First-principles data

According to r2SCAN+rVV10, ordered SnSe0.75S1.25 (No. 156) has a net magnetic moment of 0.0 μB/atom.
At the r²SCAN level, the (010) face of Ba10As2Se7 (No. 14) (remark: may be polar) shows a surface energy of 0.6 J/m2.
At the r²SCAN level, Al23GdGeSi5O48 (No. 6) (remark: the magnetic order is undecided) shows a largest atomic moment of 6.79 μB, a magnetisation of 0.11 T and a lead of parallel spins over the best other order of 0.0 meV per magnetic atom.
At the r²SCAN level, the (100) face of Ta3HfC4 (No. 221) shows a surface energy of 1.7 J/m2.
At the r2SCAN+U level, Fe3YSr2O8 (No. 123) shows a formation energy of -2.6 eV/atom.
According to r²SCAN, YSe2 (No. 71) has a density of 5.29 g/cm³, an energy above competing phases of 34 meV/atom and a cohesive energy of 4.87 eV/atom.
At the PBEsol level, the (01-12) face of palmierite-type Nb2Ba3O8 (No. 166) shows a surface energy of 0.6 J/m2.
According to r²SCAN, interstitial hydrogen (H_i) in CrZn4Mg11S16 (No. 139) has a binding energy of one added H atom of -0.76 eV, a volume that one added H atom takes up of 55.9 Å³ and a change of the cell's net moment with one H atom added of -0.69 μB.